First-principles data

DFT (PBE) gives IrMn (110) (P4/mmm) (d$_{slab}$ = 3.7 Å) (remark: doubtful) a largest spin moment on one atom of 3.236 μB.